Nd₂CrN₂S (Pmmn) by DFT-HSE06 (remark: 4f levels left out) → theoretical band-gap energy 0.61 eV